Within r²SCAN+rVV10, Rh single atom on pristine 1H-phase MoS2 monolayer, free-standing (remark: not checked against measurements) is found to have an energy barrier for passing through the monolayer from the landing site of 4.11 eV.
one Ta atom on free-standing monolayer 1T-TiS2 with two S vacancies, one in each face and as close as they can be was studied in r²SCAN+rVV10 (remark: not checked against measurements; the empty opening is metastable; a trap on the path costs more to leave; assumes that the spin changes freely), where its energy barrier for passing through the monolayer from the landing site equals 1.10 eV.
Within HSE06+rVV10 on r²SCAN+rVV10 geometries, one Rh atom on free-standing monolayer 1T-TiS2 with one S vacancy in the upper face (remark: not checked against measurements; a trap on the path costs more to leave) is found to have an out-of-plane diffusion barrier across the sheet from the top side, from the landing site of 0.71 eV and an activation energy for passing through the sheet from below, starting from the landing site of 1.23 eV.
one Li atom on free-standing monolayer h-BN with a 21.8° tilt boundary of pentagons and heptagons, with N-N bonds was studied in HSE06+rVV10 on r²SCAN+rVV10 geometries (remark: not checked against measurements; from below, a trap on the path costs more to leave), where its out-of-plane diffusion barrier across the sheet from the top side, from the landing site equals 1.78 eV and its activation energy for passing through the sheet from below, starting from the landing site equals 1.82 eV.
Co single atom on pristine 1H-phase MoTe2 monolayer, free-standing was studied in RPBE on r²SCAN+rVV10 geometries (remark: not checked against measurements; a trap on the path costs more to leave), where its energy barrier for passing through the monolayer from the landing site equals 0.79 eV.
Within HSE06+rVV10 on r²SCAN+rVV10 geometries, an Ru adatom on monolayer 1H-MoS2 (free-standing, one S vacancy in the upper face) under 6% biaxial tension (remark: not checked against measurements; assumes that the spin changes freely; leaving the opening costs more) is found to have an out-of-plane diffusion barrier across the sheet from the top side, from the landing site of 0.33 eV and an activation energy for passing through the sheet from below, starting from the landing site of 0.33 eV.
Within r²SCAN+rVV10, one W atom on free-standing monolayer 1H-WS2 with two neighbouring empty S columns (remark: not checked against measurements; leaving the opening costs more) is found to have an energy barrier for passing through the monolayer from the landing site of 2.07 eV.
Ir (single atom) / free-standing 1L h-BN with one V_N was studied in r²SCAN+rVV10 (remark: not checked against measurements; leaving the opening costs more), where its out-of-plane diffusion barrier across the sheet from the top side, from the landing site equals 4.12 eV and its activation energy for passing through the sheet from below, starting from the landing site equals 4.12 eV.
Within HSE06+rVV10 on r²SCAN+rVV10 geometries, single Ru adatom on a free-standing pristine GaSe monolayer (remark: not checked against measurements; a trap on the path costs more to leave) is found to have an energy barrier for passing through the monolayer from the landing site of 0.09 eV.
one Bi atom on free-standing monolayer 1H-MoS2 with O in place of one S of the upper face was studied in rev-vdW-DF2 on r²SCAN+rVV10 geometries (remark: not checked against measurements; assumes that the spin changes freely), where its out-of-plane diffusion barrier across the sheet from the top side, from the landing site equals 7.10 eV and its activation energy for passing through the sheet from below, starting from the landing site equals 6.94 eV.
isolated Rh atom on defective free-standing ML 1H-MoTe2 (one V_Te, upper Te sublayer) was studied in RPBE on r²SCAN+rVV10 geometries (remark: not checked against measurements; from below, a trap on the path costs more to leave), where its out-of-plane diffusion barrier across the sheet from the top side, from the landing site equals 2.46 eV and its activation energy for passing through the sheet from below, starting from the landing site equals 0.51 eV.
Within rev-vdW-DF2 on r²SCAN+rVV10 geometries, one Ga atom on a free-standing trigonal-prismatic (1H) MoS2 monolayer lacking one S atom in the upper face and the S atom directly beneath it (remark: not checked against measurements) is found to have an energy barrier for passing through the monolayer from the landing site of 3.13 eV.